Computed values

When Rb3NaW2O8 (space group P-3m1) is calculated with GW (G₀W₀@r2SCAN), the calculated band gap is 7.65 eV.